DFT results

Q: What does rev-vdW-DF2 give for the cubic SrF₂ (111) surface (10.1 Å thick layer)?
A: The computed smallest direct gap is 6.236 eV.

Task: estimate the DFT-LDA result for the (100) surface of Co3Al8 [C2/m] (4.0 Å film).
Answer: work function 4.40 eV

Task: estimate the GGA-PBEsol result for S substituting for C (next to 2 Mo, 1 V and 3 W) in V2W2MoC3N2 [Cm] (16.7% S).
Answer: density of states within about 0.4 eV of the Fermi level 0.242 states/eV per atom

Task: estimate the DFT-LDA result for the (100) facet of Zr₄AgCu intermetallic [C2/m] (11.4 Å thick layer).
Answer: work function 4.20 eV